Simulation summary

Diffusion of interstitial H in ZrSi<sub>2</sub> (Cmcm, orthorhombic) was studied in DFT-r2SCAN (remark: not checked against measurements), where its E<sub>m</sub> in the (010) plane (w/o ZPE) equals 0.34 eV and its energy barrier to diffusion parallel to the (010) plane including zero-point vibrational energy equals 0.30 eV.
Diffusion of interstitial F in TiSi<sub>2</sub> (Fddd, orthorhombic) (axes labelled so that c > b > a) was studied in RPBE on rescaled r²SCAN geometries (remark: not checked against measurements; by separate channels that join only at a higher energy), where its E<sub>m</sub> in the (010) plane (w/o ZPE) equals 0.27 eV and its migration energy E<sub>m</sub> within the (010) plane including r2SCAN ZPE equals 0.27 eV.